Computed values

| Formula | Space group | System | Method | Remark | Result |
|---|---|---|---|---|---|
| MoTa4Zr | Amm2, #38 | -3% biaxial strain parallel to (010) | CHGNet 0.3.0 (machine-learned potential) | - | E(ε) − E(0) 11.66 meV per atom; mean in-plane normal stress in the tension-positive convention -3.055 GPa |
| Sn4Si3Ge | P3m1 | -1.5% biaxial strain in the (0001) plane | DFT (r2SCAN) | - | E(ε) − E(0) 6.121 meV per atom; mean in-plane normal stress in the tension-positive convention -2.365 GPa |
| TiCr2 | Fd-3m | +2.4% uniaxial strain along [111] | PET-OMAD-S (machine-learned potential) | - | E(ε) − E(0) 3.222 meV per atom; uniaxial normal stress (compression negative) 3.531 GPa |
| Sc5Ge3 | P63/mcm, #193 | +1.5% biaxial strain parallel to (0001) | PET-OMAD-S (machine-learned potential) | - | E(ε) − E(0) 5.798 meV per atom; mean in-plane normal stress in the tension-positive convention 3.085 GPa |
| Au6PdTi | C2/m, #12 | -2% [100] uniaxial strain | EAM (force field) | - | E(ε) − E(0) 1.464 meV per atom; uniaxial normal stress (compression negative) -1.332 GPa |
| MgPb2Se3 | Immm, #71 | +3% biaxial (001) strain at constant perpendicular cell length | MACE-MPA-0 (machine-learned potential) | - | E(ε) − E(0) 14.88 meV per atom; mean in-plane normal stress in the tension-positive convention 2.737 GPa |
| SnCdAg2Te4 | I-42m, #121 | +2% [001] uniaxial strain | DFT-PBEsol | - | E(ε) − E(0) 0.922 meV per atom; uniaxial normal stress (compression negative) 0.475 GPa |
| Ga4Al3N4P3 | Imm2, #44 | +3% [010] uniaxial strain | r2SCAN+rVV10 | - | E(ε) − E(0) 7.734 meV per atom; uniaxial normal stress (compression negative) 5.592 GPa |
| beta-MoSi2 | P6222, #180 | -1.5% [11-20] uniaxial strain | PET-MAD-S 1.6 (machine-learned potential) | - | E(ε) − E(0) 3.048 meV per atom; uniaxial normal stress (compression negative) -5.100 GPa |
| Pt2SnSSe5 | P3m1, #156 | -2.4% biaxial strain parallel to (0001) | r2SCAN+D3(BJ) | - | E(ε) − E(0) 13.99 meV per atom; mean in-plane normal stress in the tension-positive convention -4.234 GPa |
| InAlPAs | Pmm2 | +3% uniaxial strain along [001] | PET-OMat-S (machine-learned potential) | - | E(ε) − E(0) 4.257 meV per atom; uniaxial normal stress (compression negative) 1.905 GPa |
| PtMo | Pmma, #51 | -1% [100] uniaxial strain | MEAM (force field) | - | E(ε) − E(0) 1.681 meV per atom; uniaxial normal stress (compression negative) -3.652 GPa |
| Sn2CuAs3 | Cc, #9 | [100]–[010] shear strain: +1.5% | PET-OMAD-S (machine-learned potential) | - | E(ε) − E(0) 0.441 meV per atom; shear stress 0.386 GPa |
| Ga4Au3NiCa2 | P-4m2, #115 | +2.4% biaxial strain parallel to (100) | r2SCAN+rVV10 | doubtful | E(ε) − E(0) 9.250 meV per atom |
| ordered SnS0.2Se0.6Te0.2 | I4mm, #107 | [001] axis strained by +2%, remaining dimensions unchanged | DFT (r2SCAN) | - | E(ε) − E(0) 2.218 meV per atom; uniaxial normal stress (compression negative) 1.227 GPa |
| CoFe6Mn | P4/mmm, #123 | -0.75% [001] uniaxial strain | SevenNet-l3i5 (machine-learned potential) | - | E(ε) − E(0) 0.080 meV per atom; uniaxial normal stress (compression negative) -0.296 GPa |
| CdRbCl2Br | P4/mmm, #123 | -1% [001] uniaxial strain | CHGNet 0.3.0 (machine-learned potential) | - | E(ε) − E(0) 0.279 meV per atom; uniaxial normal stress (compression negative) -0.301 GPa |
| Ir2SbAsS2 | P21, #4 | [100]–[010] shear strain: +6.75% | DFT-PBEsol | - | E(ε) − E(0) 21.15 meV per atom; shear stress 5.785 GPa |
| Ba2CuP2 | Cmc21 | +1.5% shear strain between [100] and [001] | PET-OMAD-S (machine-learned potential) | - | E(ε) − E(0) 0.106 meV per atom; shear stress 0.167 GPa |
| SiO2 | I41/amd, #141 | [100] axis strained by +1%, remaining dimensions unchanged | DFT-PBEsol | - | E(ε) − E(0) 0.933 meV per atom; uniaxial normal stress (compression negative) 1.483 GPa |
| ordered Ta2V3Ge0.5Si0.5 | P-3m1, #164 | +2% biaxial (0001) strain at constant perpendicular cell length | PET-OMAD-S (machine-learned potential) | - | E(ε) − E(0) 13.89 meV per atom; mean in-plane normal stress in the tension-positive convention 7.327 GPa |
| V2Nb2Ti3N7 | R3m, #160 | +2.25% biaxial (0001) strain at constant perpendicular cell length | DFT (r2SCAN) | doubtful | E(ε) − E(0) 19.45 meV per atom |
| C4H7I2NS2 | Cc, #9 | +1.6% [010] uniaxial strain | PET-MAD-S 1.6 (machine-learned potential) | - | E(ε) − E(0) 0.096 meV per atom; uniaxial normal stress (compression negative) 0.104 GPa |
| In4PtIrBa2 | Amm2, #38 | -1% [010] uniaxial strain | DFT-PBEsol | - | E(ε) − E(0) 0.607 meV per atom; uniaxial normal stress (compression negative) -0.656 GPa |